DFT-LDA gives SnSiO4 (space group P321) a harmonic mean of the directional hole effective masses of 1.440 m₀.